[SevenNet-0 (machine-learned potential)] MgPt₂Zn₂Ga₂ (space group R3̄m, no. 166): ΔHf = -0.55 eV atom⁻¹
[vdW-DF2] Ni₆Cu₄Sn₃Bi (space group Cm, no. 8), Sb(Sn) defect (8-fold site), 1 of 9 replaced (remark: doubtful: it includes the strain energy of another functional's geometry): substitution energy E_sub = -0.41 eV